Calculated properties

Ca3Cu8Ga3 (P-1) | HSE06 | N(E) within ~0.4 eV of E_F 0.331 states/eV per atom
InAl2As3 (Cc) | r2SCAN+D4 (remark: doubtful) | m_e* 0.11 m_0
SrIrCoO6 (P312) | PET-OMat-S (machine-learned potential) | cell volume per atom 13 Å³ per atom
CaLaAuCu (F-43m), neutral vacancy on the Au sublattice, 32-atom supercell | PBEsol | N(E) within ~0.4 eV of E_F 0.694 states/eV per atom